Simulation summary

We ran DFT-PBEsol on In_5 supported on the 0.5 ML (2×1) phase of O chemisorbed in the threefold hollows of W(110) (unreacted on the surface) (remark: the same calculation in r2SCAN+rVV10 missed its lab check; a larger cell may hold a lower, longer shape; the flat form isn't level) and found that its total energy difference, heaped or upright configuration minus flat-lying configuration is 0.37 eV.
When the reaction Ni* + 2 F* + HNMe2(g) → Ni vacancy + NiF(NMe2)(g) + HF(g) at a top Ni atom (originally bonded to 5 F) on NiF2 surface with (110) orientation (cell area 1.20 nm²) is calculated with r²SCAN+rVV10 (remark: this method missed its lab check on which materials etch), the ΔE_overall per atom removed is 5.77 eV.
We ran r²SCAN+rVV10 on Pd_6/1T-HfS2 (monolayer) (unreacted on the surface) (remark: this method missed its lab check; a larger cell may hold a lower, longer shape) and found that its total energy difference, heaped or upright configuration minus flat-lying configuration is 0.09 eV.
When one helium atom captured by a single vacancy in Co (P63/mmc) (spin-polarized ferromagnetic, He occupying a vacancy with 12 nearest Co, vacancy formation energy added, He drawn from gaseous He) is calculated with RPBE (remark: not checked against measurements), the heat of solution without zero-point correction is 4.02 eV and the zero-point-corrected energy of solution ΔE_sol is 4.09 eV.
We ran r²SCAN+rVV10 on non-polar orthorhombic (Pbcn) HfO2 with In on 6.25% of the cation sites and compensating vacancies on 1.56% of the O sites (clamped to the polar phase's (001) plane at -2% biaxial strain, in its own lowest orientation, one quasi-random Hf30In2O63 cell) (remark: not checked against measurements) and found that its energy relative to the polar orthorhombic Pca2_1 film is 42.4 meV per formula unit.
When the reaction in water of the H2F3⁻ anion with the silicon nitride model compound Si(NHSiH3)F2-NHSiH3 to break the Si–N bond (3 extra explicit H2O, [etchant] = 1 M, associative pathway) is calculated with ωB97M-V/C-PCM//B3LYP-D4 (remark: this method missed its lab check; rough, as its top isn't a saddle; ωB97M-V's Si-N barriers are far below those from measured etch rates), the Gibbs free energy of activation ΔG‡ at 25 °C for the greatest climb from the reactants or any previously reached minimum is 53.6 kJ/mol and the log10 of the Eyring rate constant per bond (s⁻¹) at 25 °C and 1 M etchant is 3.4.
We ran HISS + transition-state theory with a kT/h prefactor on an unbroken Al-O bond near the Al2O3-on-4H-SiC(0001) interface (1.3 Å into the amorphous Al2O3 from interface 1, the Si face, (0001), of 4H-SiC against Al2O3, total charge 0, reaction: Al-O + H2O → Al-OH + H-O) (remark: one path at one site in one model; an end point may not be fully relaxed; r2SCAN's zero-point terms may not suit the hybrids; not checked against measurements) and found that its lg(kf/s⁻¹), ZPE-corrected, at 125 °C is -3.6, its lg(kf/s⁻¹), ZPE-corrected, at 400 °C is 3.4, its zero-point-corrected log10 of the reverse reaction rate in s⁻¹ at 125 °C is 10.7 and its zero-point-corrected log10 of the reverse reaction rate in s⁻¹ at 400 °C is 11.9.
We ran LC-ωPBE-D3(BJ)/SMD//B3LYP-D4 on the aqueous cleavage of the Si-O bond of Si(OH)3-OAs(OH)2 (a cluster model of arsenic-doped oxide) by HF with HCl (3 further explicit waters, etchant at 1 mol/L, its parts already together, associative path) (remark: this method missed its lab check) and found that its free energy of the product complex with respect to the isolated reactants at 25 °C is -7.7 kJ/mol.
When iron at an interstitial site (Fe_i) in ordered ZnSe0.25S0.75 (P-43m) (ordered phase of the alloy) is calculated with r²SCAN with HSE06 band edges (remark: a lower state may be missing), the ZPL position for electron capture by a center of charge +2 is 1.90 eV, the reorganisation energy λ for electron capture by a centre of charge +2 is 0.42 eV, the average vibrational quantum for electron capture by a centre of charge +2 is 24 meV, the lower bound on the HR factor for electron capture at charge +2 is 17.6, the classical electron capture barrier for charge state +2 is 1.31 eV and the luminescence band width at room temperature for capture of an electron by the defect with charge +2 is 0.36 eV.
We ran r²SCAN ΔSCF on an O atom (bonded to 1 Ti at 2.04 Å, 2 Hf at 2.12 to 2.20 Å and 1 La at 2.51 Å; bonded to the added La; 2.1 Å into the amorphous HfO2 from the electrode's outer plane) at La on Hf's site (2.7 Å into the amorphous HfO2 from the electrode's outer plane) in a stack of amorphous HfO2 film with Ti3AlC(001) top and bottom electrodes (remark: atoms' shifts narrowly missed their lab check; one small model of the interface; the stack's own moments are left out) and found that its EB(O 1s, with defect) − EB(O 1s, same atom without defect) is -0.33 eV.
We ran DFT-HSE06 on substitutional titanium on the gallium site complexed with hydrogen at an interstitial site (Ti_Ga–H_i) in β-Ga2O3 (C2/m) (charge +1, spin 1/2, on the Ga site with 6 O at a mean 2.00 Å, about C1 symmetry, nucleus: Ga with 4 O at 1.83 to 1.87 Å, 3.42 Å from the atom with the most spin) (remark: the isotropic part lacks core polarization) and found that its Fermi contact term for ⁶⁹Ga is 21.2 MHz and its anisotropic part (A∥ − a_iso)/2 of the ⁶⁹Ga hyperfine interaction is 0.94 MHz.
We ran r²SCAN+rVV10 on the Ag(100) surface carrying 9.0 adsorbed oxygen atoms per nm², with no termination before adsorption (cell area 1.33 nm²) (remark: a rebuilt layer, which a real surface needn't reach) and found that its no. of broken back bonds (whole cell) is 44.
We ran HSE06 on r²SCAN geometries on an In atom (with a share of the trapped electrons; neighbours O at 2.10, 2.29 and 2.31 Å; nearest metal In at 3.26 Å; 1.68 Å from the defect) at an O vacancy with one H 3.2 Å away (charge -1; as H on metal; the missing O was bonded to 1 In, 1 Ga and 1 Zn; the metals nearest to the vacant site are In at 1.7 Å, In at 2.0 Å, In at 2.3 Å, Zn at 2.3 Å and Zn at 3.7 Å) in amorphous 5:1:6 indium-gallium-zinc oxide (remark: such values missed their lab check, which had only other elements; a learned potential made the glass; the structure isn't a minimum in HSE06; metals trap two of the electrons, and in HSE06 such forms are almost never as stable as charge +1) and found that its indium-115 quadrupolar coupling C_Q is -275 MHz and its electric field gradient asymmetry parameter is 0.75.
We ran DFT-r2SCAN on an O atom (bonded to 1 Ga and 2 Zn; to 1 Ga and 3 Zn without the defect; 2.11 Å from the defect) at an O vacancy (charge +2; the missing O was bonded to 1 Ga and 3 Zn; nearest metals Zn at 2.1 Å, Ga at 2.3 Å, Zn at 2.5 Å, Zn at 2.7 Å and Zn at 2.9 Å) in amorphous Ga-Zn oxide (Ga:Zn = 1:2) (remark: not checked against measurements; a learned potential made the glass; includes a lasting rearrangement of the glass; without the cell's charged background, about 0.2 eV higher per unit of positive charge; with the core hole its sign may differ) and found that its initial-state O 1s core-level shift (CLS) from the mean O binding energy in the defect-free film is 0.36 eV and its initial-state oxygen 1s core-electron binding energy minus that of the same atom without the defect is 0.27 eV.
We ran LAK on r²SCAN geometries on Sn-substituted AlP (F-43m, 3.12% Sn occupancy on the Al site, 7.6×10²⁰ cm⁻³) (periodic neutral impurities, r2SCAN lattice of the undoped host, spin-orbit coupling neglected) (remark: not checked against measurements) and found that its EF − EC (undoped host with the same number of electrons in jellium) is 0.324 eV.
We ran HSE06 on r²SCAN geometries on an O atom (bonded to 1 In, 1 Ga and 1 Zn; 3.06 Å from the defect) at an O vacancy (charge 0; the missing O was bonded to 2 In and 1 Ga; nearest metals Ga at 1.4 Å, In at 2.0 Å, In at 2.0 Å, Ga at 3.1 Å and Zn at 3.1 Å) in underdense amorphous InGaZnO4 of density 4.75 g/cm³ (remark: such values missed their lab check; a learned potential made the glass) and found that its ¹⁷O QCC (C_Q) is 5.67 MHz.
We ran r²SCAN ΔSCF on HSE06 geometries on an O atom (bonded to 2 Ga at 1.89 to 1.99 Å, 1 Al at 1.93 Å and 1 Zn at 2.16 Å; 3.0 Å from the defect's centre; 0.9 Å into the amorphous InGaZn4O7 from the interface) at an O vacancy with added F (charge +1; 0.3 Å into the amorphous Al2O3 from the interface) in a stack of amorphous Al2O3 on amorphous InGaZn4O7 (remark: atoms' shifts narrowly missed their lab check; one small model of the interface) and found that its EB(O 1s, with defect) − EB(O 1s, same atom without defect) is 0.75 eV.
We ran harmonic transition-state theory on r²SCAN+rVV10//rev-vdW-DF2 on the dissociation of adsorbed CHOH into adsorbed HCO and H on the Si/Ti-terminated Ti5Si3(0001) surface (remark: the same calculation in rev-vdW-DF2 missed its lab check on barriers; run without spin, with rev-vdW-DF2's change with spin added; the program warned about an electronic state) and found that its log10 of the rate constant of the forward reaction in s⁻¹ at 200 °C is 7.8, its log10 of the rate constant of the forward reaction in s⁻¹ at 300 °C is 8.8, its log10 of the rate constant of the forward reaction in s⁻¹ at 400 °C is 9.5 and its common logarithm of the rate constant of the back reaction in s⁻¹ per site, at 300 °C and unit coverages is -12.8.
When Zn on Mo's site in MoN (Pnma) is calculated with DFT-r2SCAN (remark: not checked against measurements; the perfect host can distort, which makes this less sure), the solution energy of Zn relative to bulk Zn and bulk Mo is 1.53 eV.
We ran PBEsol at r²SCAN's lattice on substitutional carbon on the oxygen site complexed with substitutional silicon on the zirconium site (C_O–Si_Zr) in monoclinic ZrO2 (charge -2, at a 4-fold site of O, C1 symmetry, local vibrational mode: the 2nd highest of 2) (remark: its lab check passed, but had no case like this; the structure may be metastable in r2SCAN; may lie within the host's longitudinal optical band) and found that its harmonic wavenumber ν̃ is 820 cm-1.
We ran DFT-r2SCAN on an In atom (bonded to 4 O; to 5 O without the defect; 2.27 Å from the defect) at an O vacancy with one H 4.2 Å away (charge -1; as H on metal; the missing O was bonded to 1 In and 2 Ga; the metals nearest to the vacant site are Zn at 1.7 Å, In at 1.8 Å, In at 2.3 Å, In at 2.4 Å and Ga at 3.5 Å) in amorphous 4:1:1 indium-gallium-zinc oxide (remark: such values missed their lab check, which had only other elements; a learned potential made the glass; metals trap two of the electrons, and in HSE06 such forms are almost never as stable as charge +1) and found that its indium-115 quadrupolar coupling C_Q is 276 MHz and its electric field gradient asymmetry parameter is 0.49.
We ran DFT-r2SCAN on P on Ge's site next to interstitial O in zinc-blende SiGe (F-43m) (an ordered alloy, charge -1, C2v symmetry, local vibrational mode: the 7th highest of 8, in a phonon gap) (remark: its lab check passed, but had no case like this) and found that its harmonic ¹⁶O → ¹⁸O isotope shift for the defect O atom is -0.5 cm-1.
When the etch step (*Ge)3Ge(NH2) + HF(g) → (*Ge)2GeF(NH2) + *GeH (HF breaking the Ge-Ge back bond) on Ge(111) whose top-layer Ge atoms each carry one H (cell area 1.25 nm²) is calculated with ωB97M-V//r²SCAN+rVV10 (remark: not checked against measurements), the adsorption energy before reaction (negative if bound) is -0.60 eV and the ΔE from the separated reactants to the product is 0.39 eV.
When the reaction OH* + EtOH → OEt* + H2O (surface group's replacement) on hydroxylated rutile SnO2(110), with 4.7 terminal OH and 4.7 bridging OH per nm² (1.29 nm² cell) is calculated with RPBE//r²SCAN+rVV10 (remark: not checked against measurements; sensitive to the slab's thickness), the adsorption energy before reaction (negative if bound) is -0.12 eV, the reaction energy from separated reactants to separated products is 0.45 eV, the reaction energy for the lowest-energy site found, between separated reactants and separated products is 0.31 eV, the energy of reaction from isolated reactants to adsorbed products, before any product desorbs is 0.34 eV and the E_des (product) is 0.11 eV.